Task: estimate the ωB97M(2)//PBE0-D3(BJ) result for the gas-phase reaction ZnMe2 + NH3 → ZnMe(NH2) + CH4 (remark: not checked against measurements; the barrier from the reactants' complex may be much higher).
Answer: Δ‡H (one step, 298 K, from separated reactants) 117.1 kJ/mol